First-principles data

According to PBEsol, WMoN2 (Pmm2) has a V/N of 10.0 Å3/atom.
At the LDA level, monoclinic CuCl$_2$ (No. 14) (remark: doubtful: it relaxed to a cell whose proportions differ from the given one's by over 8%) shows an enthalpy of formation of -0.69 eV/atom. Measurements on CuCl2 (C2/m) find a formation enthalpy of -0.7604 eV/atom (298 K).